Crystal & System & Theory & Remark & Result \\
\hline
rearranged amorphous Si$_3$N$_4$ with F and NH & one impact of a neutral 50 eV Ar atom, incident at 75° from the normal, on a line that passes 1.95 Å from F 0.4 Å below the top and 1.99 Å from H 0.7 Å above the top, slab at 0 K & r²SCAN molecular dynamics & one trajectory, not a mean; a learned potential made the glass & greatest recoil energy of any of the slab's N atoms 0.67 eV; greatest recoil energy of any of the slab's F atoms 3.93 eV; greatest recoil energy of any of the slab's H atoms 0.07 eV \\
amorphous indium gallium zinc oxide with an atomic ratio of In:Ga:Zn = 2:1:3 & Zn atom (bonded to 4 O at 1.93 to 2.00 Å), defect-free, quenched sample 6 & HSE06 on r²SCAN geometries & such values missed their lab check; a learned potential made the glass & quadrupole coupling C_Q of ⁶⁷Zn -20.9 MHz \\